DFT results

formula; space group; theory; volume [A^3/atom]
TbMn4Si2; P42/mnm; DFT-r2SCAN; 16.1